Formula; Case; Method; Remark; Isotropic ¹¹⁹Sn hyperfine coupling constant A_iso [MHz]; Anisotropic ¹¹⁹Sn hyperfine coupling constant b (A∥ = a + 2b) [MHz]
rutile tin(IV) oxide; Cu dopant on a Sn site (Cu(Sn)), charge 0, spin 3/2, about C2v symmetry, nucleus: Sn with 6 O at 2.05 to 2.09 Å, 3.15 Å from the atom with the most spin, mean of 2 alike; PBEsol on HSE06 geometries; "the ground state is unsure; the isotropic part lacks core polarization"; 68.2; -1.67